Computed values

Crystal & Space group & System & Theory & Remark & Result \\
\hline
Co2GaAl & Fm-3m & (110) surface, 4.0 Å film & DFT-HSE06 & - & computed band gap 0.00 eV \\
Pd$_{5}$Se$_{4}$ & P2$_{1}$/c & (100) facet, 12.9 Å thick film & optB88-vdW & - & mean density of states in a window of roughly ±0.2 eV centred on E$_{F}$ 0.536 states/eV per atom \\
Mn6N & C2/m & - & vdW-DF3-opt1 & - & mean density of states in a window of roughly ±0.4 eV centred on E$_{F}$ 1.161 states/eV per atom \\
1T-HfTe$_{2}$ & - & palladium on the hafnium site, site fraction 1/9 & rVV10 & - & mean density of states in a window of roughly ±0.4 eV centred on E$_{F}$ 0.371 states/eV per atom \\
Ti3CrN4 & R-3m & - & PET-OMat-S (machine-learned potential) & - & softest optical mode frequency at q = 0 (negative if unstable) 110.1 cm^-1 \\
anatase (TiO$_{2}$) & - & magnesium on the titanium site, site fraction 1/10 & DFT-PBEsol & - & substitution energy 6.28 eV \\
MoGeO$_{2}$ & R$\bar{3}$m & - & DFT-HSE06 & - & mean density of states in a window of roughly ±0.2 eV centred on E$_{F}$ 0.262 states/eV per atom; mean magnitude of the group velocity on the Fermi surface 6.831 10⁵ m/s \\
Sc$_{2}$Cu$_{2}$Sn & P4/mbm & (100) facet, 7.1 Å thick film & DFT-HSE06 & doubtful: it includes the strain energy of another functional's geometry & E$_{surf}$ 1.42 J/m^2 \\